First-principles data

When GeVAsO6 [#149] is calculated with r²SCAN, the ΔEf is -1.6 eV atom⁻¹.